Calculated properties

Calculations on the etch step (*NH)(*O)2SiF + HF(g) + NH3(g) → (*O)2SiF2···*NH2 + NH3(g) (HF adding across the Si-N back bond, with NH3 as the proton's relay; NH in place of one of the site's O neighbours) on hydroxylated (101) surface of α-cristobalite SiO$_2$ with 4.9 single silanol groups nm⁻² (1.63 nm^2 surface supercell) with r2SCAN+rVV10 (remark: this method missed its lab check on barriers; a higher saddle may lie on the way; the saddle covers only a later part of the step; the saddle covers only part of the step) yield a reverse barrier from an intermediate of 0.18 eV.

Calculations on a surface F atom (bonded to Hf; 1.8 Å below the adsorbate-free surface's top heavy atom) beside intact adsorbed Mo(CO)6 on a-HfO$_2$ (6.7 F/nm²) (θ = 0.84 nm⁻²) with HSE06 ΔSCF on r2SCAN+rVV10 geometries (remark: its lab check passed, but had no case like this; one small patch, and a learned potential made the glass; the surface is metastable, as it has a lower form) yield a F 1s binding energy (referenced to the vacuum level of the adsorbate-free surface, calibrated to one measured line) of 690.26 eV.